Within DFT-r2SCAN, orthorhombic Sc-Mn-Co compound Sc2Mn3Co (Cmcm, orthorhombic) is found to have a bulk elastic modulus of 85 GPa.